Calculated properties

HSE06 gives a substitutional Fe impurity at the Co site in GaCoMnTa (space group F-43m, No. 216) (substitution level 1/8) a computed largest E_g near the Fermi energy of 0.962 eV and a computed HOMO-LUMO gap of 0.000 eV.
PBEsol+DMFT predicts that Ge substituting for Si (site 2 of 3) in Fe11Si5 (space group Pm-3m) (1 in 10) has a maximum PM-phase persistent d-shell moment of 2.354 Bohr magnetons and a largest instantaneous d-shell moment m_inst of 2.613 Bohr magnetons.
HSEsol predicts that InAl3GaBP6 (space group Cm) has a computed band gap of 1.4 eV.
HISS+SOC gives the (11-20) surface of RbZnP (space group P-6m2) (6.1 Å film) a conduction band minimum below the vacuum level of 2.1 eV.
HSE06 gives a substitutional Ca impurity at the Ga site in Ga2S2Te (space group I41md, No. 109) (Ca doping level: 6.25%) (remark: doubtful: the cells may differ in a second way, such as a distortion that only some of them made, so their differences needn't come from the stated change) a computed largest E_g near the Fermi energy of 2.345 eV.
HSE06 predicts that the (1 1 0) Ga2IrCr surface (space group Fm-3m, No. 225) (10.7 Å thick film) has a computed band gap of 0.0 eV.
PET-OMat-S (machine-learned potential) gives CrW3Ta2N6 (space group C2/m, No. 12) a G_VRH of 217.0 GPa, a Young's modulus (Voigt–Reuss–Hill average) of 541.3 GPa, a highest zone-center phonon frequency of the computed cell of 621.7 cm-1, a Hill-averaged Poisson ratio of 0.247, a longitudinal sound velocity v_l (polycrystalline) of 6.709 km s⁻¹ and a transverse wave speed c_T in a polycrystalline solid of 3.888 km s⁻¹.
r²SCAN gives a substitutional Te impurity at the As site (site 5 of 6) in ordered GaP0.25As0.75 (space group Pm, No. 6) (substitution level 1/12) (remark: doubtful) a substitution energy E_sub of 1.4 eV.